Computed values

Calculations on amorphous Ni50Zr50 with one Zr atom replaced by Hf (mean over sites) with DFT-r2SCAN (remark: not checked against measurements; a learned potential made the glass; only 2 sites gave a value; sites were chosen for an easy hop of the host's atom) yield an attractive interaction energy with a neighbouring Zr vacancy (negative if repulsive) of -0.06 eV and a vacancy exchange barrier with a neighboring Zr vacancy of 0.20 eV.
With DFT-r2SCAN, we obtain for Bi on Zr's site in amorphous Ni50Zr50 (mean over sites) (remark: not checked against measurements; a learned potential made the glass; only 2 sites gave a value; sites were chosen for an easy hop of the host's atom) an attractive interaction energy with a neighbouring Zr vacancy (negative if repulsive) of 0.09 eV and a vacancy exchange barrier with a neighboring Zr vacancy of 0.17 eV.
With PBEsol on r2SCAN geometries, we obtain for amorphous ZrB2 with one Zr atom replaced by Y (mean over sites) (remark: not checked against measurements; a learned potential made the glass; sites were chosen for an easy hop of the host's atom) an attractive interaction energy with a neighbouring Zr vacancy (negative if repulsive) of 0.13 eV, a vacancy exchange barrier with a neighboring Zr vacancy of 1.05 eV and an excess activation energy of vacancy-mediated hopping over Zr's own (hop barrier difference less vacancy binding) of -0.70 eV.